{"compound": "NdGa3(BO3)4", "space_group": "R32", "system": "Mg on Nd's site, in the growth that favours it most", "method": "r2SCAN with HSE06 band edges", "remark": "further charges may be stable", "energy of formation for net charge -1 with the electron chemical potential at the VBM [eV]": 3.14}
{"compound": "B2 RhHf", "system": "Sr at infinite dilution", "method": "DFT-r2SCAN", "remark": "it replaces Hf", "dissolution energy at saturation [eV]": 1.07, "ΔV on adding the solute [Å³ per solute atom]": 12.0}
{"compound": "Ag3BO3", "space_group": "R-3c", "method": "r2SCAN with HSE06 band edges", "p-type limit of E_F − E_V [eV]": -0.08, "n-type doping limit below the CBM [eV]": 0.37}
{"compound": "AlGaSrTe4(210) surface", "space_group": "P4/nbm", "system": "outermost layer Te, subsurface Sr (out of SrGaAl), Te, Te, GaAl (out of SrGaAl) and Te, from the bulk band edges", "method": "DFT-HSE06", "conduction band minimum below the vacuum level [eV]": 3.23}
{"compound": "Co2Ge(001) surface", "space_group": "Pnma", "system": "outermost layer Co, subsurface Ge", "method": "DFT-r2SCAN", "Co magnetic moment (topmost sites, within atomic spheres) [Bohr magnetons]": 1.78}
{"compound": "As2TeSe2(201) surface", "space_group": "C2/m", "system": "outermost layer Se, subsurface Se and AsTe, from the bulk band edges", "method": "DFT-HSE06", "conduction band minimum below the vacuum level [eV]": 4.37}
{"compound": "Ba4Mn3O10", "space_group": "Cmce", "system": "Ba migration by the vacancy mechanism, charge: 2, path: the easiest", "method": "HSE06 on a learned potential's paths", "E_mig [eV]": 1.83}
{"compound": "cubic K2SiF6(110) surface", "system": "outermost layer 2 F, subsurface K2SiF2, from the bulk band edges", "method": "DFT-HSE06", "conduction band minimum below the vacuum level [eV]": 0.35}